Simulation summary

interstitial O in amorphous InGaZnO4 of low density (5.24 g/cm³), at a site where it rests at charge 0 as a peroxide ion, with O bonded to In at 2.14 Å, In at 2.15 Å, and O bonded to Zn at 2.04 Å, In at 2.28 Å; HISS (remark: a learned potential made the glass; not checked against measurements, and a related check on crystals missed; a single hole may be bound too weakly; one site in one model; includes a lasting rearrangement of the glass); E_CBM - E(-/2-): 2.21 eV; E(-/2-) - E_VBM: 1.15 eV